Calculated properties

Q: What does DFT (r2SCAN) give for the 121Sb Mössbauer spectrum of half-Heusler ErNiSb (F4̄3m, No. 216)?
A: The isomer shift against InSb (Sb) is 2.29 mm/s and the quadrupole coupling (Sb) is 0.00 mm/s.

Task: estimate the DFT (r2SCAN) result for the 121Sb Mössbauer spectrum of AgAlSbS₄ (Imma, No. 74).
Answer: isomer shift against InSb (Sb) -4.27 mm/s, quadrupole coupling (Sb) 1.11 mm/s, field gradient Vzz (Sb) -2.53 ×10²¹ V/m² and field gradient's asymmetry (Sb) 0.83

Q: What does DFT (r2SCAN) give for the 121Sb Mössbauer spectrum of Hf₅PdSb₃ (P6₃/mcm, No. 193)?
A: The isomer shift against InSb (Sb) is 2.10 mm/s, the quadrupole coupling (Sb) is 0.78 mm/s, the field gradient Vzz (Sb) is -1.79 ×10²¹ V/m² and the field gradient's asymmetry (Sb) is 0.46.

Task: estimate the r2SCAN+rVV10 result for the 121Sb Mössbauer spectrum of K3SbTe3 (P213).
Answer: isomer shift against InSb (Sb) -3.25 mm/s, quadrupole coupling (Sb) 8.27 mm/s, field gradient Vzz (Sb) -18.9 ×10²¹ V/m² and field gradient's asymmetry (Sb) 0.00

Task: estimate the r2SCAN+rVV10 result for the 121Sb Mössbauer spectrum of CdSbSe₂Cl (C2/m, No. 12).
Answer: isomer shift against InSb (Sb) -6.26 mm/s, quadrupole coupling (Sb) 7.90 mm/s, field gradient Vzz (Sb) -18.0 ×10²¹ V/m² and field gradient's asymmetry (Sb) 0.05

Task: estimate the r2SCAN+rVV10 result for the 121Sb Mössbauer spectrum of FeSb₂F₁₂ (P1̄, No. 2).
Answer: isomer shift against InSb (Sb) 9.65 mm/s, quadrupole coupling (Sb) -2.19 mm/s, field gradient Vzz (Sb) 5.01 ×10²¹ V/m² and field gradient's asymmetry (Sb) 0.26

Q: What does DFT (r2SCAN) give for the 121Sb Mössbauer spectrum of Cu₈Sb (I4/mmm, No. 139)?
A: The isomer shift against InSb (Sb) is 1.11 mm/s, the quadrupole coupling (Sb) is 2.12 mm/s, the field gradient Vzz (Sb) is -4.84 ×10²¹ V/m² and the field gradient's asymmetry (Sb) is 0.00.

Task: estimate the DFT (r2SCAN) result for the 121Sb Mössbauer spectrum of La₆Sb₄O₁₂Te₃ (Fd3̄m, No. 227).
Answer: isomer shift against InSb (Sb) -3.35 mm/s, quadrupole coupling (Sb) 14.18 mm/s, field gradient Vzz (Sb) -32.3 ×10²¹ V/m² and field gradient's asymmetry (Sb) 0.00

Q: What does DFT (r2SCAN) give for the 121Sb Mössbauer spectrum of Pd5CuSb (P4/mmm)?
A: The isomer shift against InSb (Sb) is 1.59 mm/s, the quadrupole coupling (Sb) is 3.02 mm/s, the field gradient Vzz (Sb) is -6.90 ×10²¹ V/m² and the field gradient's asymmetry (Sb) is 0.00.

Q: What does DFT (r2SCAN) give for the 121Sb Mössbauer spectrum of NaLaScSbO₆ (Pc, No. 7)?
A: The isomer shift against InSb (Sb) is 8.56 mm/s, the quadrupole coupling (Sb) is 0.40 mm/s, the field gradient Vzz (Sb) is -0.92 ×10²¹ V/m² and the field gradient's asymmetry (Sb) is 0.89.

Q: What does DFT (r2SCAN) give for the 121Sb Mössbauer spectrum of Ra₂CmSbO₆ (Fm3̄m, No. 225)?
A: The isomer shift against InSb (Sb) is 7.86 mm/s, the quadrupole coupling (Sb) is 0.00 mm/s, the field gradient Vzz (Sb) is 0.011 ×10²¹ V/m² and the field gradient's asymmetry (Sb) is 0.01.

Q: What does r2SCAN+rVV10 give for the 121Sb Mössbauer spectrum of EuCd₂Sb₂ (P3̄m1, No. 164)?
A: The isomer shift against InSb (Sb) is 0.93 mm/s, the quadrupole coupling (Sb) is 0.86 mm/s, the field gradient Vzz (Sb) is -1.96 ×10²¹ V/m² and the field gradient's asymmetry (Sb) is 0.00.

Q: What does r2SCAN+rVV10 give for the 121Sb Mössbauer spectrum of Sb2Si3O9 (P63/m)?
A: The isomer shift against InSb (Sb) is -5.20 mm/s, the quadrupole coupling (Sb) is 18.07 mm/s, the field gradient Vzz (Sb) is -41.2 ×10²¹ V/m² and the field gradient's asymmetry (Sb) is 0.00.

Task: estimate the r2SCAN+rVV10 result for the 121Sb Mössbauer spectrum of Sn2SbSe6 (C2/m).
Answer: isomer shift against InSb (Sb) -3.33 mm/s, quadrupole coupling (Sb) 0.64 mm/s, field gradient Vzz (Sb) -1.46 ×10²¹ V/m² and field gradient's asymmetry (Sb) 0.72

Q: What does r2SCAN+rVV10 give for the 121Sb Mössbauer spectrum of Ho₅Sb₃ (P6₃/mcm, No. 193)?
A: The isomer shift against InSb (Sb) is 1.72 mm/s, the quadrupole coupling (Sb) is -2.92 mm/s, the field gradient Vzz (Sb) is 6.65 ×10²¹ V/m² and the field gradient's asymmetry (Sb) is 0.22.

Q: What does r2SCAN+rVV10 give for the 121Sb Mössbauer spectrum of Sr₄SbAsN (Cmcm, No. 63)?
A: The isomer shift against InSb (Sb) is 1.35 mm/s, the quadrupole coupling (Sb) is 0.93 mm/s, the field gradient Vzz (Sb) is -2.13 ×10²¹ V/m² and the field gradient's asymmetry (Sb) is 0.35.

Task: estimate the r2SCAN+rVV10 result for the 121Sb Mössbauer spectrum of GdSbBr₆ (C2, No. 5).
Answer: isomer shift against InSb (Sb) -9.74 mm/s, quadrupole coupling (Sb) 0.20 mm/s, field gradient Vzz (Sb) -0.44 ×10²¹ V/m² and field gradient's asymmetry (Sb) 0.46

Q: What does DFT (r2SCAN) give for the 121Sb Mössbauer spectrum of Cs3SbF8 (P63mc)?
A: The isomer shift against InSb (Sb) is 9.87 mm/s, the quadrupole coupling (Sb) is 0.81 mm/s, the field gradient Vzz (Sb) is -1.84 ×10²¹ V/m² and the field gradient's asymmetry (Sb) is 0.00.

Q: What does DFT (r2SCAN) give for the 121Sb Mössbauer spectrum of Au₄GaSn₂Sb (P2/m, No. 10)?
A: The isomer shift against InSb (Sb) is -1.77 mm/s, the quadrupole coupling (Sb) is -1.81 mm/s, the field gradient Vzz (Sb) is 4.13 ×10²¹ V/m² and the field gradient's asymmetry (Sb) is 0.66.

Task: estimate the r2SCAN+rVV10 result for the 121Sb Mössbauer spectrum of Cs₅Sb₂Br₁₂ (C2/m, No. 12).
Answer: isomer shift against InSb (Sb) -7.27 mm/s, quadrupole coupling (Sb) 0.55 mm/s, field gradient Vzz (Sb) -1.25 ×10²¹ V/m² and field gradient's asymmetry (Sb) 0.17

Q: What does DFT (r2SCAN) give for the 121Sb Mössbauer spectrum of FeSbS (Pbca, No. 61)?
A: The isomer shift against InSb (Sb) is -0.95 mm/s, the quadrupole coupling (Sb) is -15.61 mm/s, the field gradient Vzz (Sb) is 35.6 ×10²¹ V/m² and the field gradient's asymmetry (Sb) is 0.18.

Task: estimate the DFT (r2SCAN) result for the 121Sb Mössbauer spectrum of EuAg₄Sb₂ (R3̄m, No. 166).
Answer: isomer shift against InSb (Sb) 0.76 mm/s, quadrupole coupling (Sb) -1.93 mm/s, field gradient Vzz (Sb) 4.39 ×10²¹ V/m² and field gradient's asymmetry (Sb) 0.00

Q: What does DFT (r2SCAN) give for the 121Sb Mössbauer spectrum of Na₄Ag₂SbP (Amm2, No. 38)?
A: The isomer shift against InSb (Sb) is 1.17 mm/s, the quadrupole coupling (Sb) is -3.41 mm/s, the field gradient Vzz (Sb) is 7.77 ×10²¹ V/m² and the field gradient's asymmetry (Sb) is 0.89.

Q: What does DFT (r2SCAN) give for the 121Sb Mössbauer spectrum of CsSb₂F₇ (C2/c, No. 15)?
A: The isomer shift against InSb (Sb) is -5.91 mm/s, the quadrupole coupling (Sb) is 15.43 mm/s, the field gradient Vzz (Sb) is -35.2 ×10²¹ V/m² and the field gradient's asymmetry (Sb) is 0.19.